DFT results

## C32H22CuF2N6S4 (space group C2/m)
r2SCAN+rVV10 results
site-projected magnetic moment of Cu: 0.41 μB
site-projected magnetic moment of S: 0.05 μB

## La4AuTe2Se (space group P2/m, #10)
r2SCAN+rVV10 results
lightness in the CIE L*a*b* color space: 53
a* value: 15
b* coordinate in CIELAB colour space: 0.00
C* (CIELAB color): 15

## Hf3Co8In (space group P3m1, #156)
r2SCAN results
Hf 5d PDOS at EF (states/eV/Hf atom): 0.48
Co 3d PDOS at EF (states/eV/Co atom): 1.10
In 5s PDOS at EF (states/eV/In atom): 0.032
In 5p PDOS at EF (states/eV/In atom): 0.29

## Sn3WO6 (space group C2/c, #15)
r2SCAN+rVV10 results
elastic stiffness C11: 54.3 GPa
elastic stiffness C12: 23.5 GPa
elastic stiffness C13: 5.0 GPa
elastic stiffness C22: 95.0 GPa
elastic stiffness C23: 22.5 GPa
elastic stiffness C33: 70.8 GPa

## MnNiGe (space group P4/nmm)
r2SCAN results
formation energy from the elements: -0.29 eV per atom

## C16H13NO2S (space group Cc, #9)
r2SCAN+rVV10 results
N 2p PDOS per atom integrated over occupied states: 3.5
occupied N 2p band centre relative to the VBM: -3.91 eV
S 3p PDOS per atom integrated over occupied states: 3.8
occupied S 3p band centre relative to the VBM: -3.22 eV

## ordered NiGa0.25Al0.75 (space group R3, #146)
r2SCAN results
mean Bader effective charge QB of Ni: -1.46 e
mean Bader effective charge QB of Ga: 0.16 e
mean Bader effective charge QB of Al: 1.89 e

## Ca3Ir2Ge3 (space group Cmcm)
r2SCAN results
absorptive part of the interband relative permittivity at 3 eV: 9.0
absorptive part of the interband relative permittivity at 5 eV: 7.0

## Pd8BBi2 (space group C2/m, #12)
r2SCAN results
mean Bader effective charge QB of Pd: -0.19 e
mean Bader effective charge QB of B: 0.39 e
mean Bader effective charge QB of Bi: 0.58 e

## CaGa2Te4 (space group Cccm)
r2SCAN+rVV10 results
electron effective mass m*: 0.24 mₑ

## Sc3HfCu2 (space group P4mm, #99)
r2SCAN results
Sc 3d PDOS per atom integrated over occupied states: 1.9
band center ε_3d − EF of occupied Sc states: -1.25 eV
Hf 5d PDOS per atom integrated over occupied states: 3.2
band center ε_5d − EF of occupied Hf states: -1.50 eV
Cu 3d PDOS per atom integrated over occupied states: 9.7
band center ε_3d − EF of occupied Cu states: -3.34 eV

## AgTeO4 (space group Pca2_1, #29)
r2SCAN results
Pugh's ratio B/G: 1.91
longitudinal acoustic velocity: 5.10 km s⁻¹
speed of sound (transverse waves): 2.84 km s⁻¹
Debye-averaged speed of sound: 3.16 km s⁻¹
Debye temperature θD: 408 K
minimum lattice thermal conductivity κ_min: 1.1 W/mK

## BaCu2Zn (space group R-3m, #166)
r2SCAN results
unscreened intraband plasma energy: 5.14 eV
smallest eigenvalue of the unscreened plasma frequency tensor: 3.19 eV
energy of the lowest-lying plasmon: 7.66 eV
plasmonic FOM (−Re ε/Im ε) at 633 nm: 0.80
opaque-surface solar absorptance α_sol: 36 %
T_lum (film thickness 10 nm): 43 %

## Pd4Cu5Si (space group P-1, #2)
r2SCAN results
average QTAIM atomic volume of Pd: 15.6 Å3
average QTAIM atomic volume of Cu: 11.1 Å3
average QTAIM atomic volume of Si: 11.0 Å3

## LaPd8Ga4 (space group I4/mmm)
r2SCAN results
Ga 4s PDOS per atom integrated over occupied states: 1.1
band center ε_4s − EF of occupied Ga states: -7.40 eV
Ga 4p PDOS per atom integrated over occupied states: 2.1
band center ε_4p − EF of occupied Ga states: -3.87 eV

## Sc6Ru5Au (space group Immm, #71)
r2SCAN results
⟨ε2^inter⟩ (800–2500 nm): 22